DFT results

- Cs3Sn2PbI9 in No. 164: DFT-r2SCAN (remark: doubtful: the cell and its end members may not have kept one structure) energy of mixing from CsSnI3 and CsPbI3 in the Pm-3m structure 1.077 meV/atom
- InGa3PSb3 in No. 160: DFT-PBE volume 29.0 Å³/atom